First-principles data

Crystal & Symmetry & System & Method & Remark & Result \\
\hline
Ga1 In3 Rh3 & R-3m, rhombohedral & - & N12 & doubtful: it includes the strain energy of another functional's geometry & energy of formation -0.4 eV/atom \\
Sc1 Te2 Y2(101) & P4/mbm, tetragonal & t_film = 12.4 Å & r2SCAN & - & surface energy 0.9 J/m2 \\
Au1 Br5 La4 & C2/m, monoclinic & - & PET-OMat-S (machine-learned potential) & - & shear modulus (Hill average) 9.54 GPa; Young's modulus (Hill average) 24.29 GPa; Poisson's ratio (Hill average) 0.273; longitudinal speed of sound in a polycrystal 2.370 km/s; transverse speed of sound in a polycrystal 1.325 km/s; elastic Debye temperature 134.0 K \\
Co2 Sc7 Se2(010) & Imm2, orthorhombic & t_film = 13.8 Å & PBEsol & - & density of states within about 0.2 eV of the Fermi level 0.979 states/eV per atom \\
Mo2 Ta2 W3 & C2/m, monoclinic & - & PBEsol & - & density of states within about 0.4 eV of the Fermi level 0.538 states/eV per atom \\
Ca1 La2 Ru1(100) & C2/m, monoclinic & t_film = 18.8 Å & rev-vdW-DF2 & - & work function 2.7 eV \\
TiSn2S2TeSe3 & Cm & - & PET-OMat-S (machine-learned potential) & doubtful: it includes the strain energy of another functional's geometry & energy of mixing from TiSn2S2Se4 and TiSn2S2Te4 in the C2/m structure -0.927 meV/atom \\
Cd4 Se1 Te4 Zn1(010) & Cm, monoclinic & t_film = 4.5 Å & r2SCAN+D4 & - & electron affinity 3.3 eV \\
NiSi2 & Fm-3m & - & PBEsol & - & density of states within about 0.4 eV of the Fermi level 0.328 states/eV per atom \\
BaCaAu2 & Fm-3m & (110) surface, 8.0 Å film & PBEsol & - & surface energy 0.5 J/m2 \\
Mg1 Mo1 Ti2 & P4/mmm, tetragonal & - & PBEsol & - & elastic Debye temperature 340.1 K \\
Ba2Pt & R-3m & (11-20) surface, 9.0 Å film & r2SCAN+SOC & - & density of states within about 0.2 eV of the Fermi level 0.617 states/eV per atom \\